* Si$_{27}$C$_{18}$O$_{45}$H$_{54}$ model of porous organosilicate glass (SiCOH) with two methyls for every three silicon atoms, one NH3 molecule: r2SCAN+rVV10 (remark: not checked against measurements; the glass is a bond-switching model) dissolution energy at the most favourable site (referenced to the free gas, negative for binding, 5-cell median) -0.38 eV, zero-point-corrected solution energy at the lowest-energy site (gas-phase reference, negative when bound, median over 5 cells) -0.33 eV